| Crystal | Symmetry | Functional | Remark | Magnetization M [μ_B/atom] | experiment |
|---|---|---|---|---|---|
| AgZn2InTe4 | I-42m | r²SCAN+rVV10 | - | 0.00 | - |
| NaCuCo2O4 | P-3m1 | r²SCANh | - | 0.00 | - |
| rhombohedral TaGaPb$_{2}$O$_{6}$ | R3 | PBE | - | 0.00 | - |
| cubic Laves phase Zn$_{2}$Zr | - | PBE | - | 0.29 | saturation moment per atom 0.04 μB (0 K, sample A) |
| Ba3Ni2O4(PO4)2 | R-3m | r²SCAN+U | the magnetic order is undecided | 0.00 | - |
| hexagonal TmBS$_{3}$ | P6$_{3}$/m | HSE06 | 4f moments left out | 0.00 | - |
| cubic CsClO$_{3}$ | P2$_{1}$3 | PBE | - | 0.00 | - |
| orthorhombic CrAg$_{2}$Cs$_{2}$S$_{4}$ | Fddd | r²SCAN+rVV10 | the magnetic order is undecided | 0.22 | - |
| orthorhombic HfNa$_{2}$F$_{6}$ | Fddd | r2SCAN | - | 0.00 | - |
| orthorhombic CuCo$_{2}$ZrB$_{2}$ | Cmmm | r2SCAN | - | 0.18 | - |
| hexagonal NbB$_{3}$ | P6/mmm | r2SCAN | - | 0.00 | - |
| monoclinic Ca$_{2}$SiB$_{2}$O$_{7}$ | C2/c | r2SCAN | - | 0.00 | - |
| trigonal Be$_{6}$B$_{2}$C$_{3}$ | P$\bar{3}$m1 | r2SCAN | - | 0.00 | - |
| monoclinic Ru$_{4}$Li$_{3}$O$_{9}$ | C2/m | r2SCAN | - | 0.19 | - |
| monoclinic Fe$_{2}$Ge$_{2}$O$_{7}$ | C2/m | r2SCAN | - | 0.00 | - |
| orthorhombic ScBa$_{2}$LiO$_{4}$ | Cmc2$_{1}$ | PBE | - | 0.00 | - |